DFT results

Crystal & Symmetry & Theory & Density [g/cm³] & Energy above competing phases [meV/atom] & Cohesive energy [eV/atom] & States at Fermi level [per eV per atom] \\
\hline
Ca$_{3}$Cu$_{3}$ZnGa & Cmc2$_{1}$, no. 36 & DFT-PBE & 4.38 & 19 & 2.75 & 0.66 \\